Simulation summary

formula & symmetry & case & method & remark & result \\
\hline
CuAl$_2$(211) surface & I4/mcm, no. 140 & outer planes as cut: Al/Cu/Cu/Al at depths of 0.0/0.2/1.4/1.6 Å, axes: 6.0 × 6.0 × 4.9 Å & rev-vdW-DF2 & not checked against measurements; the surface reconstructs far from this termination & workfunction 4.59 eV \\
Er-doped monoclinic HfO$_2$ (P21/c) with Er on 12.5% of cation sites and charge-compensating vacancies on 3.12% of O sites & - & unstressed, disorder represented by a single Hf$_{28}$Er$_4$O$_{62}$ quasirandom cell & DFT (LDA) & not checked against measurements & ⟨ε$_∞$⟩ 4.85 \\
amorphous SiO$_2$ film surface with an areal OH density of 4.1/nm² & - & RuO4 adsorbed on a full inhibitor layer of butyltrihydroxysilane (bound by Si(nBu)(OH)3 + H* → SiC4H11O2* + H2O; 2.8 per nm²), in-plane cell area 1.45 nm² & r2SCAN+rVV10 & not checked against measurements; one patch of a glass that a learned potential made; the slab has a lower form & energy change on adsorption of the intact molecule (negative if bound) -0.47 eV \\
Br adsorbed on clean Ru(0001), coverage 4.0 nm⁻² & - & reaction HBr(g) → Br(surface) + 1/2 H2(g), 0.76 nm² slab cell & r2SCAN+rVV10 & this method missed its lab check & mean reaction energy between zero coverage and this coverage -2.25 eV \\
gas-phase reaction SiMe2(OMe)2 → SiHMe2(OMe) + HCHO & - & - & ωB97M(2)//PBE0-D3(BJ) & not checked against measurements & molar enthalpy of reaction, Δ_rH_m, at 298 K 202.4 kJ mol⁻¹ \\
freestanding (110)-oriented Hf$_{0.5}$Zr$_{0.5}$O$_2$ thin film 8 cation layers thick, cut from the ferroelectric orthorhombic Pca2_1 phase & - & polar axis [001], Hf planes alternating with Zr planes, O → 2 F substitution at a coverage of 1 per 37 Å² on each surface & r2SCAN+rVV10 & not checked against measurements & surface stress σ$_s$ parallel to the 5.06 Å side of the cell (+ tensile, − compressive) -1.45 N/m; in-plane surface stress normal to the 5.06 Å lattice vector (positive = tensile) 1.20 N/m; absolute value of the shear surface stress τ$_{xy}$ with x parallel to the 5.06 Å lattice vector 0.01 N/m \\
bare Ir(111) slab & - & C atom (bonded to 3 H and Al) of intact adsorbed AlMe2(OiPr), areal coverage of 0.98 per square nanometer & PBEsol ΔSCF on r2SCAN+rVV10 geometries & not checked against measurements; partly dissociated, with a bond stretched by over 18% & ΔE$_B$(C 1s) relative to C bonded to 3 H and Al in AlMe2(OiPr)(g), after adding the adsorbate-free surface's work function Φ -0.89 eV \\
Al3Lu & Pm-3m & Al on Lu's site & PBEsol + dilute-defect thermodynamics & not checked against measurements & effective formation energy at 300 °C in the stoichiometric crystal 1.59 eV; Arrhenius formation energy at 300 °C in Al-rich material (0.2 at.% excess Al) 0.00 eV; Arrhenius formation energy at 300 °C in Lu-rich material (0.2 at.% excess Lu) 3.66 eV \\
amorphous indium zinc oxide with an atomic In:Zn ratio of 1:3 & - & Zn atom (neighbours O at 1.95, 1.97 and 2.07 Å; H at 1.71 Å; nearest metal Zn at 2.94 Å; 1.71 Å from the defect) at an O vacancy holding two H (charge 0; as two H on metals; the missing O was bonded to 3 In and 1 Zn; nearest metals In at 2.1 Å, Zn at 2.1 Å, In at 2.2 Å, In at 2.6 Å and Zn at 2.9 Å) & r2SCAN ΔSCF & not checked against measurements; a learned potential made the glass & XPS chemical shift ΔE$_b$ of the Zn 2p level relative to its mean in the defect-free film 0.12 eV \\
monoclinic HfO2 & P21/c & Si on Hf's site, charge -1, spin 1/2, about C1 symmetry, nucleus: Si with 3 O at 1.67 to 1.70 Å, part of the defect and with the most spin & PBEsol on HSE06 geometries & - & Voronoi spin population of the atom 0.565 electrons \\
gas-phase dissociative ionization e⁻ + VO(OMe) → VO⁺ + OCH3 + 2 e⁻ & - & - & B2GP-PLYP-D3(BJ)//ωB97X-D3(BJ) & not checked against measurements & thermodynamic energy threshold E$_{thr}$ at 0 K 11.22 eV \\
H interstitial in amorphous In-Ga-O (In:Ga = 1:1) & - & +1 charge state, OH with O bonded to In×2 (2.07/2.18 Å), d(H···O) = 1.77 Å to the next O & DFT-r2SCAN & a learned potential made the glass; this method's wavenumbers just missed their lab check & harmonic ν(O-H) 3382 1/cm; d(O–H) 0.982 Å; Bader charge on H 0.61 e \\
Mg+Hf co-substituted rocksalt AlN (cation-site fractions: 8.33% Mg, 8.33% Hf) & - & unstressed, disorder represented by a single Al$_{40}$Mg$_4$Hf$_4$N$_{48}$ quasirandom cell & HSE06 on r2SCAN+rVV10 geometries & this method missed its lab check & calculated band gap E$_g$ (counting any defect levels) 3.40 eV \\
non-crystalline In–Ga–Zn oxide with [In]:[Ga]:[Zn] = 1:3:6 & - & mean spectrum of 8 random O atoms, quenched, defect-free, sample ID 3, 1 eV broadening applied, energy calibrant: measured ZnO peak & LAK with a full core hole on r2SCAN geometries & such values missed their lab check; a learned potential made the glass & O K-edge XANES onset energy at σ = 0.25 Mb 532.25 eV; spectral centroid E$_c$ of the oxygen K-edge absorption in the range 528 to 548 eV 538.61 eV; O K-edge NEXAFS peak position (1st of 2) 534.6 eV; O K-edge absorption peak energy (2nd of 2 peaks) 537.7 eV \\
gaseous Hf(SH)2 & - & name: bis(sulfanyl)hafnium & ωB97M-V//ωB97X-D3(BJ) & - & energy of the relaxed cation relative to the cation at the neutral geometry -0.40 eV; energy change of the anion on relaxation from the neutral geometry -0.10 eV \\
gas-phase reaction YCl2(NCO) → YCl2 + NCO & - & - & PBE0-D3(BJ) & not checked against measurements & reaction enthalpy for bond cleavage at 298 K 506.5 kJ mol⁻¹; ΔS$_{rxn}$ at 298 K and 1 bar 155 J/(mol K) \\
monoclinic ZrO2 & P21/c & C on O's site next to Si on Zr's site, charge +2, at a 3-fold site of O, C1 symmetry, local vibrational mode: the highest of 2 & DFT-r2SCAN & - & fractional contribution of the defect's carbon atom to the kinetic energy of the mode 0.67; modal KE fraction (O neighbour, 1.42 Å from defect C) 0.18; fractional contribution of the defect's silicon atom to the kinetic energy of the mode 0.07; modal KE fraction (O neighbour, 1.46 Å from defect C) 0.06 \\
aqueous [In(OH)4]⁻ & - & tetrahedral, singlet & ωB97M-V/SMD//B3LYP-D4 with no outer waters & - & highest occupied MO energy -10.221 eV; LUMO level (possibly a diffuse orbital) 0.280 eV; ΔE$_{solv}$ (continuum model) -305.6 kJ mol⁻¹; electric dipole moment μ (centre-of-mass origin) 5.60 D \\
amorphous Si3N4 with 4.3 NH2 and 4.3 NH per nm² & - & surface Si atom (bonded to 3 N, and to C of the adsorbate; 1.3 Å below the adsorbate-free surface's top heavy atom) beside reacted InMe3 (split into C2H6In (on N) and CH3 (on Si)), coverage 0.86 per nm² & HSE06 ΔSCF on r2SCAN+rVV10 geometries & its lab check passed, but had no case like this; one small patch, and a learned potential made the glass; the surface is metastable, as it has a lower form; other products may be lower & Si 2p3/2 core-electron binding energy (CEBE) from the adsorbate-free substrate's vacuum level on a scale anchored to one measured line 105.28 eV; Si 2p3/2 chemical shift referenced to the substrate's own Si 2p3/2 line 0.01 eV \\
amorphous In-Ga-Zn oxide (In:Ga:Zn = 1:2:1) & - & O atom (neighbours Ga at 1.79 Å (which has 4 O), In at 2.08 Å (5 O), In at 2.31 Å (6 O); 2.77 Å from the defect) at an O vacancy holding one H (charge -1; as H on metal; the missing O was bonded to 1 In and 2 Ga; nearest metals Ga at 1.9 Å, In at 2.5 Å, Ga at 2.7 Å, In at 3.0 Å and In at 3.6 Å) & DFT-r2SCAN & such values missed their lab check; a learned potential made the glass; metals trap two of the electrons, and in HSE06 such forms are almost never as stable as charge +1; includes a lasting rearrangement of the glass; the sign means little, as η is near 1 & ¹⁷O quadrupole coupling constant (C_Q) 4.85 MHz; EFG tensor asymmetry 0.97 \\
CH$_3$C(CH$_3$)N on Al/Ni-terminated NiAl(110) & - & - & RPBE//rev-vdW-DF2 & the same calculation in rev-vdW-DF2 missed its lab check & formation energy referenced to gas-phase CH$_4$, NH$_3$ and H$_2$ 3.47 eV \\
t-ZrO$_2$ (space group P42/nmc) with 6.25% Al on cation sites, 1.56% compensating V_O and 3.12% uncompensated V_O, each per O site & - & unstressed, disorder represented by a single Zr$_{30}$Al$_2$O$_{61}$ quasirandom cell & r2SCAN+rVV10 & - & ECN(Al) 4.0; mean interatomic distance from Al to its bonded neighbors 1.827 Å; ECN(Zr) 6.4; mean interatomic distance from Zr to its bonded neighbors 2.148 Å; ECN(O) 3.2; mean interatomic distance from O to its bonded neighbors 2.118 Å \\
gas-phase ion-pair formation e⁻ + GaCl(NMe3) → Ga(NMe3)⁺ + Cl⁻ + e⁻ & - & - & ωB97M-V//ωB97X-D3(BJ) & not checked against measurements & thermodynamic energy threshold E$_{thr}$ at 0 K 5.95 eV \\
(110) surface of CuCl & - & reaction Cu* + Cl* + NH3(g) → Cu(NH2)* + HCl(g) at a top Cu atom (originally bonded to 3 Cl), 1.60 nm² slab cell & rev-vdW-DF2//r2SCAN+rVV10 & not checked against measurements; the whole slab distorted, so it may not be the real surface & reaction energy of ligand uptake 0.69 eV \\